DFT results

LaLiI2 (P-3m1, #164) by phonons alone in r²SCAN, at 300 K -> r2SCAN electron mean free path at room temperature 8.2 nm
YGeH (Cmcm, #63) by phonons alone in r²SCAN, at 300 K -> r2SCAN electron mean free path at room temperature 10.5 nm
OsLaGe3 (I4mm, #107) by phonons alone in r²SCAN, at 300 K -> r2SCAN electron mean free path at room temperature 6.5 nm
Sc2RuIn (P4/mmm) by phonons alone in r²SCAN, at 300 K -> r2SCAN electron mean free path at room temperature 14.0 nm